{"compound": "As2Br9Rb3", "space_group": "P-3m1", "method": "r²SCAN+rVV10 shifted to the HSE06 gap", "refractive index at long wavelengths": 2.25, "electronic permittivity": 5.08, "refractive index at 589 nm": 2.52, "birefringence at long wavelengths": 0.016, "birefringence at 589 nm": 0.043, "onset of direct absorption at 1 per μm [eV]": 2.50}
{"compound": "Ba2BiCl", "space_group": "R-3m", "method": "r²SCAN+rVV10", "nearest neighbours (Ba–Cl) [Å]": 3.40, "nearest neighbours (Ba–Bi) [Å]": 3.44}
{"compound": "Nb6PdSn", "space_group": "Cmmm", "method": "r²SCAN", "electrons per atom (filled shells, Nb 4d)": 4.3, "band centre from the Fermi level (filled shells, Nb 4d) [eV]": -1.98, "electrons per atom (filled shells, Pd 4d)": 9.1, "band centre from the Fermi level (filled shells, Pd 4d) [eV]": -3.76, "electrons per atom (filled shells, Sn 5s)": 1.2, "band centre from the Fermi level (filled shells, Sn 5s) [eV]": -8.56}
{"compound": "CaCrO4", "space_group": "I41/amd", "method": "r²SCAN", "electron density of states mass [m_e]": 1.4, "effective density of conduction states at 300 K [per cm³]": 4.3e+19, "distance to the next conduction band [eV]": 0.32, "hole mass [m_e]": 4.9, "hole density of states mass [m_e]": 6.0, "effective density of valence states at 300 K [per cm³]": 3.7e+20}
{"compound": "Ga3Mg2Mn", "space_group": "Cmcm", "method": "r²SCAN", "plasma frequency [eV]": 3.71, "rms Fermi velocity [×10⁵ m/s]": 5.21, "resistivity times mean free path [×10⁻¹⁶ Ω m²]": 20.3, "lowest plasma frequency [eV]": 2.63, "highest plasma frequency [eV]": 4.44, "resistivity times mean free path along best axis [×10⁻¹⁶ Ω m²]": 14.9}
{"compound": "LiTe2Ti", "space_group": "P-3m1", "method": "r²SCAN", "electrons per atom (filled shells, Ti 3d)": 2.8, "band centre from the Fermi level (filled shells, Ti 3d) [eV]": -2.19, "electrons per atom (filled shells, Te 5s)": 1.8, "band centre from the Fermi level (filled shells, Te 5s) [eV]": -11.63, "electrons per atom (filled shells, Te 5p)": 4.7, "band centre from the Fermi level (filled shells, Te 5p) [eV]": -3.26}
{"compound": "O6PdRbTe", "space_group": "P312", "method": "r²SCAN", "magnetic moment [μB per atom]": 0.11}
{"compound": "Rh2In2Sn", "space_group": "P4/mbm", "system": "119Sn Mössbauer spectrum", "method": "r²SCAN", "isomer shift against CaSnO3 or SnO2 (Sn) [mm/s]": 1.90, "quadrupole splitting (Sn) [mm/s]": -2.28, "field gradient Vzz (Sn) [×10²¹ V/m²]": 27.5, "field gradient's asymmetry (Sn)": 0.00}